{"formula": "hafnium aluminum oxide (Hf₂AlO)", "sg": "P6₃/mmc, hexagonal", "xc": "hybrid DFT (HSE06)", "compression modulus [GPa]": 161}